{"formula": "WMo3", "sg": "R-3m, #166", "case": "[1-100] axis strained uniaxially by +2.4%", "xc": "EAM (force field)", "energy relative to the unstrained structure [meV per atom]": 9.025, "applied uniaxial stress (σ > 0 for tension) [GPa]": 7.550}
{"formula": "Cd4S3Se", "sg": "Pmm2", "xc": "r²SCAN", "remark": "without LO-TO splitting", "top zone-centre optical mode [cm-1]": 288}
{"formula": "SnSiO4", "sg": "F-43m, #216", "xc": "PBEsol", "bulk modulus B0 [GPa]": 109}
{"formula": "TaMnFe4", "sg": "P-6m2, #187", "xc": "PBEsol", "remark": "doubtful: the average over energy may be far from the value at the Fermi level itself, and can even change the other way", "near-Fermi-level density of states (DOS, window half-width ≈ 0.4 eV) [states/eV per atom]": 1.215}